Computed values

monolayer CdCl₂ stacked on monolayer HfS₂ | r2SCAN+rVV10 | interface binding energy: 10.9 meV/Å² | interlayer separation: 3.33 Å | interfacial dipole shift: -0.0617 eV